Calculated properties

crystal & symmetry & theory & remark & alloy formation enthalpy from the Fm$\bar{3}$m parent compounds CdO and ZnO [meV per atom] \\
\hline
ordered Zn$_{0.25}$Cd$_{0.75}$O & Pm$\bar{3}$m & DFT-PBEsol & doubtful: the cell and its end members may not have kept one structure & 70.32 \\
Zn3CdO4 & Pm-3m & DFT-PBEsol & doubtful: it includes the strain energy of another functional's geometry & 91.86 \\